Simulation summary

crystal; theory; remark; result
Rh(111) on top of B-type pentoxide-structured Ta2O5(111); r2SCAN+rVV10; this method failed a lab check: a work of adhesion's change between two substrates; "W_sep 1.40 J/m^2; W_adh (upper limit 2 × metal surface energy) 1.40 J/m^2; contact angle (CA) 119 deg"
GaN covered by a-Sr0.8Y0.2O1.1; dielectric-dependent PBE0; a learned potential made the glass; computed Eg of the dielectric 4.450 eV
Hf2Si(001)/PbBr2(100) junction; r2SCAN+rVV10; this method failed a lab check: work of separation; W_sep 1.69 J/m^2
InAs0.9375Sb0.0625/GaAs0.0625Sb0.9375 on GaSb(110); HSE06 + SOC; -; "barrier height for electrons going from InAs0.9375Sb0.0625 to GaAs0.0625Sb0.9375 0.781 eV; barrier height for holes going from InAs0.9375Sb0.0625 to GaAs0.0625Sb0.9375 -0.509 eV; computed band gap Eg of InAs0.9375Sb0.0625 0.209 eV; computed band gap Eg of GaAs0.0625Sb0.9375 0.481 eV"
Fm-3m YB12(110) on F-43m NiMnSb(110); r2SCAN+rVV10; -; "W_sep 2.98 J/m^2; closest atomic contact across the interface 2.07 Å; work function of YB12 minus that of NiMnSb 0.97 eV"
orthorhombic SrZrO3(010)/Au(100) junction; r2SCAN+rVV10; "it rests on a soft mode; an idealized interface; this method failed its lab check"; "static (relaxed-ion) inverse interfacial capacitance 0.0 m²/F; added EOT (electronic + ionic response) 0.0 Å"
TaSi2 on Si(001), with segregated H; DFT (r2SCAN); -; interface energy E_int 1.59 J/m^2
Rh on an InAs(100) substrate; r2SCAN with HSE06 band edges; "this method failed a lab check: a barrier's change between two contacts on one III–V crystal; this method failed a lab check: a barrier's change between two nitrides or other such compounds on Si or Ge"; "n-type Schottky barrier height -0.30 eV; p-type Schottky barrier height 0.55 eV"